DFT (PBE) predicts that Na2SO4 [I-4] has a net magnetic moment μ of 0.0 μB per atom.

r2SCAN meta-GGA gives HoHSe [P-6m2] a ρ of 8.32 g/cm^3 and an energy relative to competing phases of -120 meV per atom.

r2SCAN meta-GGA gives Al2ZnBeRh4 [I4/mmm] a cell volume per atom of 13 Å³ per atom.

r2SCAN+U predicts that RbCo2O3 [Cc] has a ρ of 4.83 g/cm^3 and an energy relative to competing phases of 5 meV per atom.